Formula & Symmetry & Case & Functional & Remark & Work function [eV] \\
\hline
TaV2 & P63/mmc & (10-10) surface, 8.7 Å film & PBEsol & - & 4.26 \\
SrRuP & P4/nmm, #129 & (100) facet, 8.0 Å film & HSE06 & - & 3.45 \\
NbAu2 & P6/mmm & (11-20) surface, 6.9 Å film & rev-vdW-DF2 & - & 5.36 \\
YPd$_{2}$Ga & - & (100) surface slab, about 7 Å thick, with In for the outermost Ga & LDA & - & 4.64 \\
ScTi4In5 & P4/mmm & (101) surface, 11.9 Å film & optPBE-vdW & - & 3.87 \\
Mo$_{4}$Rh$_{5}$Zn & P4/mmm, #123 & (110) facet, 5.8 Å film & PBEsol & - & 4.68 \\
NbMnFeAl & F-43m, #216 & (110) facet, 10.4 Å film & PBEsol & - & 4.62 \\
YPd$_{2}$Ge$_{2}$ & I4/mmm, #139 & (100) facet, 4.2 Å film & optB88-vdW & - & 4.41 \\
CaScCu$_{2}$Ga$_{2}$ & P-3m1, #164 & (11-20) facet, 6.4 Å film & PBEsol & - & 4.06 \\
MnPt$_{3}$Cu & Cmcm, #63 & (001) facet, 7.7 Å film & r2SCAN+rVV10 & not the ground state & 5.03 \\
YZnNiGe$_{2}$ & I-4m2, #119 & (100) facet, 8.0 Å film & HSE06 & - & 4.07 \\
TiCr$_{3}$Te$_{8}$ & R-3m, #166 & nanosheet, 1 layer & TM & doubtful & 5.18 \\
La3In2Ga & P-3m1 & (10-10) surface, 4.7 Å film & PBEsol & - & 3.06 \\
Ti$_{2}$SiAsTe$_{2}$ & P-4m2, #115 & nanosheet, 1 layer & HSE06+D3(BJ) & doubtful & 4.76 \\
VMoMnFeAl & R3m & (11-20) surface, 8.1 Å film & r2SCAN & - & 4.83 \\
Zr$_{3}$TaSi$_{2}$ & Fmm2, #42 & (110) facet, 9.0 Å film & rMS-RPBEl & - & 3.37 \\